DFT results

Q: What does PET-MAD-S 1.6 (machine-learned potential) give for ordered Al₀.₅In₀.₅S in R3̄m?
A: The K0 is 65 GPa.